formula	symmetry	system	functional	result
Sn₂NiCu₄Ag	Pmm2, #25	uniaxially strained by -2% along [010]	GGA-PBEsol	DOS within ~0.2 eV of EF 0.340 states/eV per atom; E(ε) − E(0) 2.260 meV/atom; uniaxial stress (tension positive) -2.656 GPa
AuSrAs	P6̄m2, #187	-	HSE	DOS within ~0.2 eV of EF 0.027 states/eV per atom